Crystal; System; Functional; Remark; Result
TaI₅* on Al-terminated Al₃Ta(110) precovered with 17.2 Al*/nm²; in-plane cell area 1.4 nm²; r2SCAN+rVV10//rev-vdW-DF2; "the same calculation in rev-vdW-DF2 missed its lab check on clean surfaces; the surface itself rearranges"; adsorption energy (negative if bound) -2.00 eV
Ru(acac)3 adsorbed on Ru(0001) precovered with 5.7 NH per nm²; 1.59 nm² cell, acac: acetylacetonate; RPBE//rev-vdW-DF2; the same calculation in rev-vdW-DF2 missed its lab check on clean surfaces; "adsorption energy (negative if bound) 2.50 eV; change in adsorption energy from the clean surface (positive if weaker) 1.45 eV"
Ni(CO)4 adsorbed on Al/Ni-terminated NiAl(110) precovered with 2.1 CH3CH(CH2)CH3 per nm²; 0.94 nm² cell; optB88-vdW//rev-vdW-DF2; "the same calculation in rev-vdW-DF2 missed its lab check on clean surfaces; an adsorbed state may be short-lived"; "adsorption energy (negative if bound) -1.53 eV; change in adsorption energy from the clean surface (positive if weaker) 0.14 eV"
pyridine adsorbed on amorphous Si3N4 with 4.3 F and 4.3 NH per nm²; adsorbed as the whole molecule, 0.86 per square nanometre; rev-vdW-DF2//r2SCAN+rVV10; "not checked against measurements; one small patch, and a learned potential made the glass; the surface is metastable, as it has a lower form"; adsorption energy (negative if bound) -0.93 eV
Br atom adsorbed on Mo(321) at a Br precoverage of 6.3 nm⁻²; in-plane cell area 1.11 nm²; optB88-vdW//rev-vdW-DF2; the same calculation in rev-vdW-DF2 missed its lab check on clean surfaces; "adsorption energy (negative if bound) -3.25 eV; change in adsorption energy from the clean surface (positive if weaker) 0.99 eV"
WF₆ adsorbed on GaN(0001) with 3/4 ML Cl (three Cl per four top Ga atoms); adsorbed as the whole molecule, 0.95 per square nanometre; ωB97M-V//r2SCAN+rVV10; "not checked against measurements; the slab has an unscreened polarization field"; adsorption energy (negative if bound) -0.26 eV
Co(CO)₄ on Al/Co-terminated CoAl(110) at an initial Al adatom coverage of 14.3 × 10¹⁴ cm⁻²; in-plane cell area 0.91 nm²; r2SCAN+rVV10//rev-vdW-DF2; "the same calculation in rev-vdW-DF2 missed its lab check on clean surfaces; the slab's lower magnetic state isn't used"; adsorption energy (negative if bound) -2.45 eV
N₂ adsorbed on amine-functionalized monoclinic HfO₂(001) with bridging NH₂ and bridging OH at 3.8 and 3.8 per nm², respectively; adsorbed as the whole molecule, 0.95 per square nanometre; HSE06-D3//r2SCAN+rVV10; "not checked against measurements; the surface is metastable, as it has a lower form"; adsorption energy (negative if bound) -0.21 eV
MoF₆ adsorbed on the I-precovered (4.8 nm⁻²), Si-terminated (112) surface of tetragonal MoSi₂; in-plane cell area 1.24 nm²; RPBE//rev-vdW-DF2; "the same calculation in rev-vdW-DF2 missed its lab check on clean surfaces; the surface itself rearranges; the layer rearranges into a higher form than its reference, and a lower one may exist; a ligand has nearly left the adsorbed molecule"; "adsorption energy (negative if bound) 0.62 eV; change in adsorption energy from the clean surface (positive if weaker) 2.54 eV"
ZrCp(NMe2)3 adsorbed on fluorinated bixbyite In2O3(111), with 3.4 bridging F per nm²; adsorbed as the whole molecule, 0.56 per square nanometre; ωB97M-V//r2SCAN+rVV10; "not checked against measurements; a bond of the surface opens"; adsorption energy (negative if bound) -2.89 eV
EtSH adsorbed on InP(100)-(2×2), ending in P dimers with one H each; adsorbed as the whole molecule, 0.72 per square nanometre; rev-vdW-DF2//r2SCAN+rVV10; not checked against measurements; adsorption energy (negative if bound) -0.47 eV
hexafluoroacetylacetone (enol) adsorbed on a free monolayer of WS2; coverage 0.72 per nm², intact; ωB97M-V//r2SCAN+rVV10; not checked against measurements; adsorption energy (negative if bound) -0.66 eV
ZrCl3 adsorbed on Al-terminated D023-ZrAl3(110); -; rev-vdW-DF2; this method missed its lab check; "adsorption energy (negative if bound) -2.95 eV; formation energy (against Zr(s), HCl(g) and H2(g)) -5.64 eV"
aniline adsorbed on fluorinated anatase TiO2(001), with 4.7 terminal F per nm²; adsorbed as the whole molecule, 0.78 per square nanometre; rev-vdW-DF2//r2SCAN+rVV10; "not checked against measurements; the real surface's reconstruction is left out"; adsorption energy (negative if bound) -1.18 eV
cyclo[C(CH2CH3)(SiI3)CHCHCHCH] adsorbed on Co/Si-terminated CoSi2(110); -; r2SCAN+rVV10//rev-vdW-DF2; the same calculation in rev-vdW-DF2 missed its lab check; "adsorption energy (negative if bound) -1.30 eV; formation energy (against CH4(g), SiH4(g), HI(g) and H2(g)) 4.56 eV"
Al(Me-amd)(C₂H₅)₂ on the Al-terminated Ni₂Al₃(101̄1) slab; Me-amd: N,N'-dimethylacetamidinate; optB88-vdW//rev-vdW-DF2; the same calculation in rev-vdW-DF2 missed its lab check; "adsorption energy (negative if bound) -2.45 eV; formation energy (against Al(s), CH4(g), NH3(g) and H2(g)) 3.36 eV"